Simulation summary

ThTe(110)/GdNbO4(010) by r2SCAN+rVV10 → shortest distance across 2.28 Å, interface dipole -0.970 eV
HgCdTe2(100) [zincblende (110)]/tetragonal PbTiO3(100) heterostructure by r2SCAN+rVV10 with HSE06 band edges → valence offset (film less substrate) 1.45 eV, conduction offset (film less substrate) -0.972 eV
InAs(110)/Cs2SnCl6(110) by r2SCAN+rVV10 → work of separation 0.131 J/m², shortest distance across 3.44 Å, interface dipole 0.0362 eV
Hf(0001)/NiTe2(0001) by r2SCAN+rVV10 → work of separation 2.52 J/m², shortest distance across 2.78 Å, contact potential -0.0863 eV
Ti(10-10)/BaZrN2(001) by r2SCAN+rVV10 → shortest distance across 1.95 Å, interface dipole 3.10 eV
R-3m NaYS2(0001) on R-3m RbDyS2(0001) by r2SCAN+rVV10 → work of separation 1.12 J/m², shortest distance across 3.06 Å, interface dipole 1.70 eV
I4/mcm CuAl2(110) on Cmcm LaRh(010) by r2SCAN+rVV10 → work of separation 2.29 J/m², shortest distance across 2.55 Å, contact potential 1.52 eV
Al0.4375Ga0.5625As/Zn0.125Mg0.875S0.5625Se0.4375 on In0.6875Al0.3125P(110) by HSE06 with spin–orbit coupling → hole barrier from the first layer into the second 1.92 eV, calculated first layer's gap 1.59 eV, calculated second layer's gap 3.67 eV
HfSiO4(100) with a Pt3Sn(111) overlayer by r2SCAN+rVV10 (remark: this method failed a lab check: a work of adhesion's change between two substrates) → work of separation 0.780 J/m², work of adhesion (at most twice the metal's surface energy) 0.777 J/m², contact angle 123 degrees
MoP(10-10)/MgV2O6(001) Schottky contact by r2SCAN+rVV10 with HSE06 band edges (remark: this method failed a lab check: a barrier's change between two metals on one substrate) → electron barrier 0.863 eV, hole barrier 3.12 eV
Zn3P2(001)/orthorhombic SrZrO3(101) by r2SCAN+rVV10 → work of separation 1.02 J/m², shortest distance across 1.91 Å, interface dipole 1.76 eV
Pm-3m YbIn(111) on P4/mcc NbTe4(111) by r2SCAN+rVV10 → work of separation 2.14 J/m², shortest distance across 2.85 Å, contact potential -1.74 eV
TaN(10-10) [P-6m2]/SrGa4O7(100) Schottky contact by r2SCAN+rVV10 with HSE06 band edges (remark: this method failed a lab check: a barrier's change between two metals on one substrate) → electron barrier 2.02 eV, hole barrier 2.36 eV
quartz-type GeO2(0001) with a CuAu(101) overlayer by r2SCAN+rVV10 → spacing 2.93 Å
CdCN2(01-12)/ZnGa2S4(100) heterostructure by r2SCAN+rVV10 with HSE06 band edges → valence offset (film less substrate) 2.36 eV, conduction offset (film less substrate) 2.38 eV
ScS(100)/AgCu2PS4(010) by r2SCAN+rVV10 → shortest distance across 2.31 Å, interface dipole -1.69 eV